Calculated properties

formula & system & theory & remark & result \\
\hline
Ta(110) (clean surface) & surface Ta atom (bonded to 10 Ta, and to Ti of the adsorbate; level with the adsorbate-free surface's top heavy atom) beside the adsorbed product of the step Ti(NMe2)4 → Ti(NMe2)3* + NMe2*, coverage 0.81 per nm² & PBEsol ΔSCF on r2SCAN+rVV10 geometries & its lab check passed, but had no case like this; the product may have lower forms & core-level Ta 4f7/2 binding energy (from the Fermi level, calibrated to one measured line) 21.75 eV; core-level Ta 4f7/2 binding-energy shift (relative to the substrate's own line) 0.18 eV \\
structurally distorted (100)-oriented cubic TaN with a bare surface & surface Ta atom (bonded to 5 N, and to C of the adsorbate; 0.6 Å below the adsorbate-free surface's top heavy atom; one of 2 alike) beside reacted CF2 (split into C (on N and Ta) and 2 × F (on Ta)), coverage 0.65 per nm² & PBEsol ΔSCF on r2SCAN+rVV10 geometries & its lab check passed, but had no case like this; the thin slab distorts; the surface is metastable, as it has a lower form; the slab is probably too thin, so it may be 0.4 eV off; its calibration, in a metal, may not carry over; other products may be lower & core-level Ta 4f7/2 binding energy (from the Fermi level, calibrated to one measured line) 23.80 eV \\